Computed values

barium aluminum tantalate in No. 225; PBEsol; isotropic average of the lattice thermal conductivity tensor at 300 K: 8.546 W/m-K; isotopically pure lattice thermal conductivity κ$_{pure}$ at 300 K, averaged over x, y and z: 8.579 W/m-K; relative permittivity ε$_{r}$ (electronic contribution, averaged over directions): 4.716; long-wavelength refractive index n$_{∞}$ averaged over polarisation directions: 2.172; birefringence n$_{∥}$ − n$_{⊥}$ relative to the optic axis: 0.000